{"compound": "TiIrGe", "space_group": "P-62c", "system": "niobium-on-titanium substitution (NbTi), 1-in-12 replacement", "method": "r2SCAN", "lattice constant a [Å]": 6.851, "c lattice constant [Å]": 6.867, "mean dopant–neighbour distance over the 15 closest atoms [Å]": 2.999, "ΔV/V (per-atom volumes) [%]": 0.396}
{"compound": "PbBrI", "space_group": "R-3m", "method": "r²SCAN+rVV10", "lattice constant a [Å]": 4.497, "c lattice constant [Å]": 39.73}
{"compound": "SrAgVTe3", "space_group": "P21/m", "method": "PBEsol", "lattice constant a [Å]": 7.899, "length of lattice vector b [Å]": 4.189, "c lattice constant [Å]": 9.812, "theoretical density [g/cc]": 6.686, "mean nearest-neighbour (NN) spacing [Å]": 2.840, "cell angle beta (conventional cell) [deg]": 105.7}
{"compound": "CsRbMgSn", "space_group": "Amm2", "system": "arsenic-on-tin substitution (AsSn) (site 1 of 2), 1-in-8 replacement", "method": "r2SCAN", "lattice constant a [Å]": 6.685, "length of lattice vector b [Å]": 11.77, "c lattice constant [Å]": 9.144, "mean dopant–neighbour distance over the 2 closest atoms [Å]": 2.594, "ΔV/V (per-atom volumes) [%]": -1.969}